At the HSE level, Ti3O3(AsO4)2 [C2/c] shows an average volume per atom of 17.5 Å^3/atom.

According to r²SCAN, Si4BC4P [R3m] has a G-modulus of 192 GPa and an E of 442 GPa.

At the r²SCAN level, Sc2GeS4 [Ima2] shows a bulk modulus K of 51 GPa.

According to HSE, RhVO4 [I4_1md] has an E_f of -1.70 eV per atom.

At the a learned potential, on a structure that the potential relaxed and DFT didn't level, Mg4TiO5 [I4/mmm] shows a volume of the MLFF-optimized structure without DFT optimization of 9.40 Å^3/atom, a MLIP formation energy (MLIP-relaxed structure, no DFT relaxation) of -2.938 eV per atom and a ΔE_MLIP vs. competing phases (MLIP-relaxed, not DFT-relaxed) of 113 meV atom⁻¹.

According to r²SCAN, W12Ni23 [Pmm2] (no spin) has an E_f of 0.03 eV per atom.

At the r²SCAN level, Ba6Cu4Sc3InO10Se4 (110) [Amm2] shows a surface energy of 0.84 J m⁻².

At the r2SCAN+rVV10 level, BaSrCuScO3Te [P4/nmm] shows an average volume per atom of 17.8 Å^3/atom.